First-principles data

Calculations on In2Te in Cmcm (-1% biaxial strain in the (100) plane) with HSE06 yield a calculated Eg of 0.00 eV.

Calculations on TaMoN2 in #25 with r2SCAN+SOC yield a calculated Eg of 0.00 eV.

Calculations on ZrTi2Ga4 in #139 with HSE06 yield a calculated Eg of 0.00 eV.

Calculations on NH4I in #44 (using the NH4At cell parameters) with r²SCAN yield a calculated Eg of 4.22 eV.

Calculations on OsInOCl4 in #12 with HSE06 yield a calculated Eg of 0.00 eV.

Calculations on Ca2ZrFeO6 in #225 with r2SCAN+SOC (remark: doubtful) yield a calculated Eg of 0.00 eV.

Calculations on Li5BiF8 in #12 with HSE06 yield a calculated Eg of 6.20 eV.

With MS2, we obtain for SnSi7 in #25 (using the GeSi7 cell parameters) a calculated Eg of 0.50 eV.